First-principles data

crystal; space group; case; functional; remark; result
monoclinic hafnia; #14; complex of niobium substituting for hafnium and scandium substituting for hafnium, charge +1, spin 1/2, about C1 symmetry, nucleus: Sc with 7 O at 2.12 to 2.28 Å, part of the defect, 2.19 Å from the atom with the most spin; r²SCAN on HSE06 geometries; -; local spin population from Voronoi analysis -0.009 electrons
3C-SiC; F-43m; Cu on Si's site, 3C polytype, charge -2, spin 1/2, about C1 symmetry, nucleus: Cu with 4 C at 2.01 to 2.04 Å, part of the defect and with the most spin; hybrid DFT (HSE06); -; "local spin population from Voronoi analysis 0.477 electrons; net p-electron spin within the atom's projector augmented-wave sphere 0.025 electrons; d-orbital spin population in the atom's PAW sphere 0.417 electrons"
α-aluminum oxide; -; cobalt substituting for aluminum, charge +1, spin 1/2, about C3 symmetry, nucleus: Al with 6 O at 1.84 to 1.98 Å, 2.8 Å from the atom with the most spin, mean of 3 alike; r²SCAN on HSE06 geometries; -; local spin population from Voronoi analysis 0.001 electrons
HZO; #7; silver substituting for hafnium, polar orthorhombic phase, Hf and Zr in alternate (001) planes, charge +1, spin 1, about C1 symmetry, nucleus: Hf with 7 O at 2.03 to 2.24 Å, 2.24 Å from the atom with the most spin; DD-PBE0 on HSE06 geometries; a lower, rearranged state exists; local spin population from Voronoi analysis -0.007 electrons
HfSiO4; I41/amd; B on Si's site next to interstitial H, charge +1, spin 1/2, about C1 symmetry, nucleus: Si with 4 O at 1.62 to 1.63 Å, 3.2 Å from the atom with the most spin; r²SCAN on HSE06 geometries; -; local spin population from Voronoi analysis -0.001 electrons
monoclinic zirconium dioxide; #14; molybdenum substituting for zirconium, charge -1, spin 3/2, about C1 symmetry, nucleus: Zr with 7 O at 2.06 to 2.27 Å, 3.18 Å from the atom with the most spin; hybrid DFT (HSE06); -; "local spin population from Voronoi analysis 0.003 electrons; N_s↑ − N_s↓ in the atom's PAW sphere 0.002 electrons; d-orbital spin population in the atom's PAW sphere 0.001 electrons"
silicon; -; complex of carbon on a lattice site and tellurium on a lattice site, charge +1, spin 1/2, about C3v symmetry, nucleus: Si with 4 Si at 2.35 to 2.36 Å, 5.51 Å from the atom with the most spin, mean of 3 alike; r²SCAN on HSE06 geometries; sensitive to the k-mesh; local spin population from Voronoi analysis 0.014 electrons
beta-silicon nitride; -; complex of germanium substituting for silicon and hafnium substituting for silicon, charge -1, spin 1/2, about C1 symmetry, nucleus: Si with 4 N at 1.72 to 1.74 Å, 4.61 Å from the atom with the most spin; PBEsol on HSE06 geometries; this charge is never the stable one; local spin population from Voronoi analysis 0.021 electrons
sinoite (disilicon dinitride oxide); -; complex of aluminum substituting for silicon and aluminum substituting for silicon, charge 0, spin 1, about C1 symmetry, nucleus: Si with 1 O at 1.61 Å and 3 N at 1.70 to 1.76 Å, 4.35 Å from the atom with the most spin; r²SCAN on HSE06 geometries; -; local spin population from Voronoi analysis -0.007 electrons
germanium; -; platinum on a lattice site, at the measured lattice, charge -1, spin 1/2, about Cs symmetry, nucleus: Ge with 4 Ge at 2.45 Å, 6.26 Å from the atom with the most spin, mean of 2 alike; hybrid DFT (HSE06); sensitive to the k-mesh; "local spin population from Voronoi analysis 0.012 electrons; N_s↑ − N_s↓ in the atom's PAW sphere 0.002 electrons; net p-electron spin within the atom's projector augmented-wave sphere 0.005 electrons"
A-lanthana; -; manganese substituting for lanthanum, charge +1, spin 3/2, about Cs symmetry, nucleus: La with 7 O at 2.35 to 2.71 Å, 4.02 Å from the atom with the most spin, mean of 2 alike; r²SCAN on HSE06 geometries; this charge is never the stable one; local spin population from Voronoi analysis 0.007 electrons
rutile tin dioxide; -; complex of nitrogen substituting for oxygen and zinc substituting for tin, charge -2, spin 1/2, about C2v symmetry, nucleus: Sn with 6 O at 2.02 to 2.07 Å, 4.72 Å from the atom with the most spin; PBEsol on HSE06 geometries; -; local spin population from Voronoi analysis -0.001 electrons